First-principles data

Q: What does rev-vdW-DF2 give for the band of the bend of NH bonded to Hf and Si (the higher in wavenumber of 2 such; one mode per cell) at the reacting site after the step N-H* + HfCl4 → N-HfCl3* + HCl on NH2/H-terminated Si(100)-(2×1) (one of each per dimer, all NH2 on the same side of the dimer row) (slab model with a cell area of 1.2 nm²) (remark: the product may have lower forms)?
A: The harmonic wavenumber is 968 cm-1.

Q: What does HSE06 at r2SCAN's lattice give for the complex formed by carbon replacing oxygen and germanium replacing silicon in quartz (silica) (space group P3221) (charge -2, C1 symmetry, local vibrational mode: the only one, in a phonon gap) (remark: its lab check passed, but had no case like this)?
A: The harmonic wavenumber is 995 cm-1.

Q: What does r2SCAN+rVV10 give for the band of the O-H stretch of hydrogen-bonded OH bonded to two Hf (one mode per cell) at the reacting site after the step O-H* + O-HfCl3* → (O)2HfCl2* + HCl (earlier: HfCl4 binds at O-H and loses Cl as HCl) on hydroxylated (-111)-oriented monoclinic HfO2 surface with 2.3 × 10¹⁴ terminal and 2.3 × 10¹⁴ bridging OH per cm² (slab model with a cell area of 1.3 nm²) (remark: such values missed their lab check in r2SCAN+rVV10; the product may have lower forms)?
A: The harmonic wavenumber is 3127 cm-1 and the harmonic frequency with H replaced by D is 2281 cm-1.

Q: What does RPBE at r2SCAN's lattice give for the complex formed by phosphorus replacing silicon and a carbon interstitial in 4H-silicon carbide (4H polytype, charge -1, C1 but nearly Cs symmetry, local vibrational mode: the 3rd highest of 3, in a phonon gap) (remark: its lab check passed, but had no case like this)?
A: The harmonic wavenumber is 651 cm-1.

Q: What does r2SCAN+rVV10 give for the band of the C-H stretch of CH3 bonded to N (the highest in wavenumber of 3 such; 3 modes per cell) at the reacting site after the step N-H* + Hf(NMe2)4 → N-Hf(NMe2)3* + HNMe2 on β-Si3N4(0001) surface terminated with 6.0 NH2 and 6.0 NH per nm² (slab model with a cell area of 1.5 nm²) (remark: such values missed their lab check in r2SCAN+rVV10; the product may have lower forms)?
A: The intensity-weighted harmonic frequency ΣI_iω_i/ΣI_i is 3078 cm-1, the anharmonic wavenumber estimated from a Morse potential is 2949 cm-1 and the harmonic frequency with H replaced by D is 2273 cm-1.

Q: What does rev-vdW-DF2 give for the band of the antisymmetric C-H stretch of CH3 bonded to N (the lower in wavenumber of 2 such; 4 modes per cell) at the reacting site after the step Hf(NMe2)4 → Hf(NMe2)3* + NMe2* on pristine Ru(0001) (slab model with a cell area of 1.0 nm²) (remark: such values missed their lab check in r2SCAN+rVV10; the product may have lower forms)?
A: The intensity-weighted harmonic frequency ΣI_iω_i/ΣI_i is 2866 cm-1.

Task: estimate the PBEsol at r2SCAN's lattice result for Al on La's site in hexagonal La2O3 (space group P-3m1) (charge 0, C3 but nearly C3v symmetry, local vibrational mode: the 3rd highest of 3, mainly a stretch of O-Al) (remark: its lab check passed, but had no case like this).
Answer: harmonic wavenumber 587 cm-1

Task: estimate the RPBE at r2SCAN's lattice result for hydrogen at an interstitial site in beta-gallium oxide (space group C2/m) (charge +1, Cs symmetry, local vibrational mode: the 3rd highest of 3, a bend or wag of H across its bond to O).
Answer: harmonic wavenumber 1347 cm-1

Q: What does RPBE give for the complex formed by carbon replacing sulfur and hydrogen at an interstitial site in 2H-tungsten disulfide (2H polytype, at the measured lattice, charge -1, C3v symmetry, local vibrational mode: the 2nd highest of 4, a bend or wag of H across its bond to C, 2-fold degenerate)?
A: The harmonic wavenumber is 849 cm-1.

Task: estimate the HSE06 at r2SCAN's lattice result for the complex formed by a hafnium vacancy and hydrogen at an interstitial site in hafnon (hafnium silicate) (charge -1, C1 symmetry, local vibrational mode: the 2nd highest of 3 found about its light atoms, mainly a stretch of Si-O, in a phonon gap) (remark: its lab check passed, but had no case like this; further local modes may be missing).
Answer: harmonic wavenumber 777 cm-1

Task: estimate the r2SCAN+rVV10 result for the band of the O-H stretch of hydrogen-bonded OH bonded to two Al (the highest in wavenumber of 4 such; one mode per cell) at the reacting site before the step O-H* + O-MoF5* → (O)2MoF4* + HF (earlier: MoF6 binds at O-H and loses F as HF) on hydroxylated α-Al2O3(0001) with a bridging OH density of 15.3 nm⁻² (slab model with a cell area of 1.4 nm²) (remark: such values missed their lab check in r2SCAN+rVV10).
Answer: harmonic wavenumber 3826 cm-1 and harmonic frequency with H replaced by D 2787 cm-1

Task: estimate the r2SCAN+rVV10 result for the band of the antisymmetric N-C stretch of CH3 bonded to N (mixed with the skeletal bend at Ge bonded to three Ge and N; rock of CH3 bonded to N; one mode per cell) at the reacting site after the step Ge-H* + SiMe3(NMe2) → Ge-NMe2* + SiHMe3 on Ge(100)-(2×1), with one H on each dimer atom (1.3 nm² cell) (remark: the product may have lower forms).
Answer: harmonic wavenumber 1180 cm-1 and harmonic frequency with H replaced by D 1170 cm-1

Q: What does r2SCAN+rVV10 give for the band of the bend of SiH bonded to three Ge (2 modes per cell) at the reacting site before the step Si-H* + SiMe3(NMe2) → Si-SiMe3* + HNMe2 on hydrogen-covered (100) face of Si0.5Ge0.5 (2×1 phase, one H bound to each dimer atom) (slab model with a cell area of 1.2 nm²) (remark: one random arrangement of the alloy)?
A: The intensity-weighted harmonic frequency ΣI_iω_i/ΣI_i is 607 cm-1 and the harmonic frequency with H replaced by D is 451 cm-1.

Task: estimate the ωB97X-D3(BJ) result for gaseous MoF3 (name: molybdenum trifluoride).
Answer: ω_harm (mode 1 of 6, numbered by increasing wavenumber) 146 cm-1, ω_harm (mode 2 of 6, numbered by increasing wavenumber) 164 cm-1, ω_harm (mode 3 of 6, numbered by increasing wavenumber) 168 cm-1, ω_harm (mode 4 of 6, numbered by increasing wavenumber) 675 cm-1, ω_harm (mode 5 of 6, numbered by increasing wavenumber) 697 cm-1 and ω_harm (mode 6 of 6, numbered by increasing wavenumber) 698 cm-1

Task: estimate the ωB97X-D3(BJ) result for gaseous RhOI⁻ (quartet, anion of: iodooxorhodium).
Answer: ω_harm (mode 1 of 4, numbered by increasing wavenumber) 92 cm-1, ω_harm (mode 2 of 4, numbered by increasing wavenumber) 94 cm-1, ω_harm (mode 3 of 4, numbered by increasing wavenumber) 177 cm-1 and ω_harm (mode 4 of 4, numbered by increasing wavenumber) 852 cm-1

Q: What does RPBE at r2SCAN's lattice give for the complex formed by carbon replacing oxygen and hydrogen at an interstitial site in monoclinic zirconia (space group P21/c) (charge +1, at a 3-fold site of O, C1 symmetry, local vibrational mode: the 2nd highest of 3, a bend or wag of H across its bond to C)?
A: The harmonic wavenumber is 1332 cm-1.

Task: estimate the HSE06 at r2SCAN's lattice result for carbon replacing arsenic in gallium arsenide (charge -1, Td symmetry, local vibrational mode: the only one, 3-fold degenerate).
Answer: vibrational wavenumber in the harmonic approximation using a cell with 64 sites and a single k point 574 cm-1

Task: estimate the HSE06 at r2SCAN's lattice result for fluorine at an interstitial site in gallium nitride (charge +1, C1 symmetry, local vibrational mode: the 2nd highest of 2, in a phonon gap) (remark: its lab check passed, but had no case like this).
Answer: harmonic wavenumber 425 cm-1

Task: estimate the ωB97X-D3(BJ) result for gaseous Ag(CO)⁺ (singlet, cation of: carbonylsilver).
Answer: ω_harm (mode 1 of 4, numbered by increasing wavenumber) 228 cm-1, ω_harm (mode 2 of 4, numbered by increasing wavenumber) 231 cm-1, ω_harm (mode 3 of 4, numbered by increasing wavenumber) 247 cm-1 and ω_harm (mode 4 of 4, numbered by increasing wavenumber) 2350 cm-1

Q: What does ωB97X-D3(BJ) give for gaseous RhCl(OH)⁻ (triplet, anion of: chloro(hydroxo)rhodium)?
A: The ω_harm (mode 1 of 6, numbered by increasing wavenumber) is 111 cm-1, the ω_harm (mode 2 of 6, numbered by increasing wavenumber) is 119 cm-1, the ω_harm (mode 3 of 6, numbered by increasing wavenumber) is 288 cm-1, the ω_harm (mode 4 of 6, numbered by increasing wavenumber) is 498 cm-1, the ω_harm (mode 5 of 6, numbered by increasing wavenumber) is 612 cm-1 and the ω_harm (mode 6 of 6, numbered by increasing wavenumber) is 3916 cm-1.

Task: estimate the PBEsol at r2SCAN's lattice result for the complex formed by an oxygen vacancy and hydrogen at an interstitial site in ordered Hf0.5Zr0.5O2 (space group Pc) (polar orthorhombic phase, Hf and Zr in alternate (001) planes, charge -1, at a 4-fold site of O, C1 symmetry, local vibrational mode: the highest of 2).
Answer: harmonic wavenumber 1549 cm-1